Computed values

crystal & system & theory & remark & quadrupole coupling C_Q of ¹⁷O [MHz] \\
\hline
reduced-density amorphous InGaZnO4 (ρ = 4.75 g cm⁻³) & O atom (bonded to 3 In and 1 Zn; 2.44 Å from the defect) at an O vacancy (charge 0; the missing O was bonded to 3 In and 1 Ga; nearest metals In at 1.6 Å, In at 2.2 Å, In at 2.5 Å, Ga at 2.6 Å and Zn at 3.4 Å) & LAK on r²SCAN geometries & such values missed their lab check; a learned potential made the glass; the sign means little, as η is near 1 & 1.34 \\